Computed values

r2SCAN+rVV10 predicts that one Ar atom in a-SiBCN containing 8 at.% H (Si$_{28}$B$_{24}$N$_{54}$C$_{8}$H$_{10}$ cell) (at rest in the deepest energy well of a single cell, centered 2.57 Å from the closest atom of the undisturbed matrix, with a closest contact of 2.59 Å between Ar and H) (remark: the glass is a bond-switching model) has a Bader charge of Ar of -0.02 e, a largest displacement of an atom of the glass of 0.06 Å and a strain energy of the glass of 0.01 eV.